Simulation summary

Föppl-structure LiO, Co_Li defect (site 1 of 2), 1 in 36 / vdW-DF-C09 / total spin moment ms of the cell 2 μ_B / largest on-site spin moment 1.805 μ_B
FeGa3 (P42/mnm), Mn substituting for Fe, 1 in 8 / optPBE-vdW / total spin moment ms of the cell 1.001 μ_B / largest on-site spin moment 0.807 μ_B